When a neutral missing nickel atom in Mo6PtNi in P4/mmm (32-atom cell) is calculated with GGA-PBEsol, the DOS near E_F (about ±0.4 eV) is 0.897 states/eV per atom.
When a neutral aluminum-on-iridium antisite in Ti2IrNiCu2Al2 in P-4m2 (32-atom cell) is calculated with r2SCAN+rVV10, the DOS near E_F (about ±0.4 eV) is 0.457 states/eV per atom.
We ran GGA-PBEsol on a neutral missing hydrogen atom in Ti3SnH in Pm-3m (35-atom cell) and found that its DOS near E_F (about ±0.4 eV) is 1.067 states/eV per atom.
We ran HISS on zinc at the silicon position (4-fold site) in Mo2CoNiSi2 in R3m (1 in 8) (remark: doubtful: the k-mesh, or the interpolation on it, may be too coarse) and found that its DOS near E_F (about ±0.4 eV) is 0.665 states/eV per atom.
When Sr2Ga3Al5 in C222 is calculated with HSEsol, the DOS near E_F (about ±0.4 eV) is 0.210 states/eV per atom.
When D022 VPt3 in I4/mmm is calculated with GAM, the DOS near E_F (about ±0.4 eV) is 0.995 states/eV per atom, the spin polarization near E_F is 34.20 % and the max. atomic spin moment m_s is 0.992 μ_B. Measurements on VPt3 (phase not stated) find an ordered moment of 1 μB (for V, 1.7 K, atomically ordered).
We ran GGA-PBEsol on bismuth at the nickel position in NiRh2S4 in I4_1/amd (1 in 4) and found that its DOS near E_F (about ±0.4 eV) is 0.509 states/eV per atom.
When a neutral nitrogen self-interstitial in Nb2MoCrN4 in C2/m (32-atom cell) is calculated with BEEF-vdW, the DOS near E_F (about ±0.4 eV) is 0.280 states/eV per atom, the net magnetic moment of the simulation cell (spin only) is 0.016 μ_B and the max. atomic spin moment m_s is 2.250 μ_B.
We ran HSE06 hybrid DFT on lutetium at the yttrium position (site 2 of 2) in Y3GeTe2 in C2/m (1 in 18) and found that its DOS near E_F (about ±0.4 eV) is 0.285 states/eV per atom.
We ran r2SCAN+SOC on V3GaC2 in P63/mmc and found that its DOS near E_F (about ±0.4 eV) is 0.520 states/eV per atom.
When HfZrCrMn3 in R3m is calculated with GGA-PBEsol, the DOS near E_F (about ±0.4 eV) is 1.034 states/eV per atom, the spin polarization near E_F is 19.45 %, the max. atomic spin moment m_s is 0.921 μ_B and the ΔH_mix relative to Zr2CrMn3 (R-3m) and Hf2CrMn3 (R-3m) is 0.900 meV per atom.
We ran rev-vdW-DF2 on chlorine at the oxygen position (next to 2 Bi and 2 In) in In2BiO5 in C2/c (1 in 20) (remark: doubtful: the average over energy may be far from the value at the Fermi level itself, and can even change the other way) and found that its DOS near E_F (about ±0.4 eV) is 0.209 states/eV per atom.
We ran HSE06 hybrid DFT on Ru5Pt4 in I4/mmm and found that its DOS near E_F (about ±0.4 eV) is 0.649 states/eV per atom.
When cobalt at the copper position in Hf2CuGa in Fm-3m (25% Co) is calculated with r2SCAN-L (remark: doubtful: the cells may differ in a second way, such as a distortion that only some of them made, so their differences needn't come from the stated change), the DOS near E_F (about ±0.4 eV) is 0.620 states/eV per atom.
When WC-type MoN in P-6m2 is calculated with r2SCAN meta-GGA, the DOS near E_F (about ±0.4 eV) is 0.548 states/eV per atom.
When LaYPd6 in P4/mmm is calculated with SOGGA, the DOS near E_F (about ±0.4 eV) is 0.495 states/eV per atom.
We ran optB88-vdW on Cu substituting for Ni (site 1 of 3) in Fe3CoPtNi3 in Fmmm (8.33% Cu) and found that its DOS near E_F (about ±0.4 eV) is 0.906 states/eV per atom, its spin polarization near E_F is -40.00 %, its net magnetic moment of the simulation cell (spin only) is 46.53 μ_B and its max. atomic spin moment m_s is 2.689 μ_B.
When Y3SnTe2 in C2/c is calculated with optB88-vdW, the DOS near E_F (about ±0.4 eV) is 0.337 states/eV per atom.
When silicon at the germanium position in CaNiAgGe in P4/nmm (1 in 8) is calculated with HSE06 hybrid DFT, the DOS near E_F (about ±0.4 eV) is 0.416 states/eV per atom.
We ran GGA-PBEsol on YAu2Al3 in P6/mmm and found that its DOS near E_F (about ±0.4 eV) is 0.285 states/eV per atom.
When phosphorus at the selenium position in cobalt monoselenide in R3m (1 in 15) is calculated with HSE06 hybrid DFT, the DOS near E_F (about ±0.4 eV) is 0.312 states/eV per atom.
When rhenium at the tungsten position in Ta3W2 in I4/mmm (1 in 10) is calculated with HSE06 hybrid DFT, the DOS near E_F (about ±0.4 eV) is 0.716 states/eV per atom.
When Sc3PdCu8 in P3m1 is calculated with HSE06 hybrid DFT, the DOS near E_F (about ±0.4 eV) is 0.463 states/eV per atom.
When CaMgCu in P31m is calculated with DFT-LDA, the DOS near E_F (about ±0.4 eV) is 0.613 states/eV per atom.
We ran r2SCAN+SOC on a neutral gold-on-gallium antisite in Au6Cu3Ga2 in P-1 (33-atom cell) and found that its DOS near E_F (about ±0.4 eV) is 0.278 states/eV per atom.
When ZrMn6AlSn5 in P-6m2 is calculated with GGA-PBEsol, the DOS near E_F (about ±0.4 eV) is 0.623 states/eV per atom, the spin polarization near E_F is 7.96 % and the max. atomic spin moment m_s is 2.205 μ_B.
We ran GGA-PBEsol on a neutral ruthenium-on-silicon antisite (next to 3 Ru and 6 Ta) in TaRuSi in P2_1/m (36-atom cell) and found that its DOS near E_F (about ±0.4 eV) is 0.638 states/eV per atom.
We ran GGA-PBEsol on Bi substituting for Sn (site 1 of 2) in Sn6AsTe3S2 in C2/m (1 in 18) and found that its DOS near E_F (about ±0.4 eV) is 0.282 states/eV per atom.
When a neutral As-on-S antisite in Y8GeAs4S3 in R-3m (32-atom cell) is calculated with GGA-PBEsol, the DOS near E_F (about ±0.4 eV) is 0.215 states/eV per atom.
We ran r2SCAN+D3(BJ)-ATM on Ta8W in I4/mmm and found that its DOS near E_F (about ±0.4 eV) is 1.151 states/eV per atom.
We ran rev-vdW-DF2 on a neutral missing copper atom (site 1 of 4) in Au2Cu4Sn3Bi3 in P3m1 (36-atom cell) and found that its DOS near E_F (about ±0.4 eV) is 0.419 states/eV per atom.
We ran TASK on Mo2Zn9Al3 in P-3m1 and found that its DOS near E_F (about ±0.4 eV) is 0.244 states/eV per atom.